Simulation summary

BaGa5 [P6/mmm]; r²SCAN+D3(BJ) (remark: doubtful); DOS within ~0.4 eV of EF: 0.417 states/eV per atom
tetragonal LaAgSb₂ [P4/nmm, No. 129], neutral Ag vacancy (VAg), 32 atoms per supercell; DFT (PBEsol) (remark: doubtful); DOS within ~0.4 eV of EF: 0.346 states/eV per atom
monoclinic zirconium disilicide [C2/c, No. 15], substitutional Y on the Zr site (YZr), on 1 of 10 sublattice sites; DFT (PBEsol); DOS within ~0.4 eV of EF: 0.220 states/eV per atom
NaAg2 [Fd-3m]; DFT (PBEsol); DOS within ~0.4 eV of EF: 0.282 states/eV per atom
rock-salt TaC [Fm-3m]; r2SCAN meta-GGA (remark: doubtful); DOS within ~0.4 eV of EF: 0.291 states/eV per atom
cubic KInSn [F4̄3m, No. 216], neutral Sn vacancy (VSn), 24 atoms per supercell; optB88-vdW; DOS within ~0.4 eV of EF: 0.277 states/eV per atom
MoGeSi [I4mm], W substituting for Mo, 20% W; DFT-LDA; DOS within ~0.4 eV of EF: 0.201 states/eV per atom
monoclinic TiVO₄ [P2₁, No. 4]; DFT (PBEsol); DOS within ~0.4 eV of EF: 0.435 states/eV per atom; spin polarization near the Fermi level: 83.79 %; highest spin moment of any atom: 0.908 Bohr magnetons
Ta2AgAl5 [P4/mmm]; revPBE; DOS within ~0.4 eV of EF: 0.523 states/eV per atom
orthorhombic ordered Zr₀.₅Ti₀.₅NbB₄ [Cmmm, No. 65]; DFT (PBEsol); DOS within ~0.4 eV of EF: 0.250 states/eV per atom; enthalpy of mixing ΔH_mix from the P6/mmm end members ZrNb₃B₈ and ZrTi₃B₈: -9.068 meV atom⁻¹
tetragonal TiAg [P4/nmm, No. 129], neutral Ti self-interstitial (Tiᵢ), 32 atoms per supercell; r2SCAN meta-GGA; DOS within ~0.4 eV of EF: 0.532 states/eV per atom
fluorite-type purple gold, substitutional Cu on the Au site (CuAu), on 1 of 16 sublattice sites; DFT (PBEsol) (remark: doubtful); DOS within ~0.4 eV of EF: 0.334 states/eV per atom
trigonal iridium ditelluride [P3̄m1, No. 164], neutral Ir vacancy (VIr), 27 atoms per supercell; PBE+D3(BJ); DOS within ~0.4 eV of EF: 0.593 states/eV per atom
cubic NiIn₂ [Fm3̄m, No. 225], neutral H at an interstitial site (Hᵢ), 24 atoms per supercell; DFT (PBEsol); DOS within ~0.4 eV of EF: 0.431 states/eV per atom
orthorhombic Nb₂Si₃C₅ [Imm2, No. 44]; DFT-LDA; DOS within ~0.4 eV of EF: 0.490 states/eV per atom
triclinic Hf₇ZrCN₇ [P1, No. 1], neutral N vacancy (VN) (site 6 of 7), 32 atoms per supercell; DFT-LDA; DOS within ~0.4 eV of EF: 0.258 states/eV per atom
rhombohedral ordered In₀.₅Ga₀.₅P₀.₅Sb₀.₅ [R3m, No. 160], substitutional Cd on the Ga site (CdGa), on 1 of 7 sublattice sites; DFT-LDA; DOS within ~0.4 eV of EF: 0.162 states/eV per atom
Pt3SSe5 [P3m1]; GFN1-xTB (tight binding); DOS within ~0.4 eV of EF: 0.324 states/eV per atom
triclinic ordered Sn₀.₂₅Si₁.₂₅Ge₀.₅C [P1, No. 1], neutral Si vacancy (VSi) (site 2 of 5), 24 atoms per supercell; revTPSS; DOS within ~0.4 eV of EF: 0.154 states/eV per atom
rhombohedral ordered Sn₀.₂₅Si₀.₂₅Ge₀.₅ [R3m, No. 160], neutral antisite Ge on the Si sublattice (GeSi) (site 1 of 2), 32 atoms per supercell; DFT (PBEsol); DOS within ~0.4 eV of EF: 0.071 states/eV per atom
orthorhombic CoNi₃O₄ [Cmmm, No. 65]; DFT (PBE); DOS within ~0.4 eV of EF: 0.726 states/eV per atom; spin polarization near the Fermi level: -45.82 %; highest spin moment of any atom: 2.475 Bohr magnetons
monoclinic ordered Sn₀.₉Si₀.₁ [Cm, No. 8], neutral Sn vacancy (VSn) (site 7 of 9), 30 atoms per supercell; r2SCAN meta-GGA; DOS within ~0.4 eV of EF: 0.279 states/eV per atom
monoclinic BaSr₂CdFe₂O₆ [Cm, No. 8]; r2SCAN meta-GGA; DOS within ~0.4 eV of EF: 0.154 states/eV per atom; spin polarization near the Fermi level: -16.84 %; highest spin moment of any atom: 3.501 Bohr magnetons
monoclinic ordered Hf₀.₅Zr₀.₅N [Pm, No. 6], substitutional C on the N site (CN) (site 2 of 6), x_C = 16.7%; r2SCAN meta-GGA; DOS within ~0.4 eV of EF: 0.281 states/eV per atom
hexagonal MnPtGa [P6₃/mmc, No. 194]; r2SCAN meta-GGA; DOS within ~0.4 eV of EF: 0.317 states/eV per atom; spin polarization near the Fermi level: -6.30 %; highest spin moment of any atom: 3.997 Bohr magnetons
tetragonal CoPtAl₂ [P4/mmm, No. 123], substitutional Pd on the Pt site (PdPt), x_Pd = 25%; DFT (PBE); DOS within ~0.4 eV of EF: 0.407 states/eV per atom; spin polarization near the Fermi level: 7.14 %; total magnetic moment per cell: 3.092 Bohr magnetons; highest spin moment of any atom: 0.809 Bohr magnetons
monoclinic Zr₂Nb₃C₂N₃ [Cm, No. 8]; r2SCAN meta-GGA; DOS within ~0.4 eV of EF: 0.318 states/eV per atom
trigonal Mo₃CrN₄ [P3̄m1, No. 164]; BLYP; DOS within ~0.4 eV of EF: 0.514 states/eV per atom
TaWMo2P4 [Cm], neutral P vacancy (next to 3 Mo and 3 W), 24-atom cell; DFT-LDA; DOS within ~0.4 eV of EF: 0.550 states/eV per atom
trigonal TaSn₂S₅Se [P3m1, No. 156], substitutional Br on the S site (BrS) (site 4 of 5), on 1 of 20 sublattice sites; DFT (PBE); DOS within ~0.4 eV of EF: 0.205 states/eV per atom
rock-salt hafnium mononitride; LAK; DOS within ~0.4 eV of EF: 0.282 states/eV per atom
trigonal SbBN₂ [P3m1, No. 156]; DFT-LDA (remark: doubtful: the average over energy may be far from the value at the Fermi level itself, and can even change the other way); DOS within ~0.4 eV of EF: 0.026 states/eV per atom